{"compound": "CuAu-ordered AlGaN2", "system": "at 10 GPa", "method": "PBEsol", "atomic volume [A^3/atom]": 10.4}